Simulation summary

Ca2GaNRh (P4/mmm) was studied in hybrid DFT (HSE06), where its calculated band gap equals 0.00 eV. BeSe4Zn3 (Pm) was studied in hybrid DFT (HSE06), where its calculated band gap equals 2.92 eV. Within B3LYP, Mg3O4Zn (Cmmm) (under biaxial strain of +2% in the (001) plane) is found to have a calculated band gap of 5.40 eV. Within BEEF-vdW, AlC2Nb2Zr (P6_3/mmc) is found to have a calculated band gap of 0.00 eV.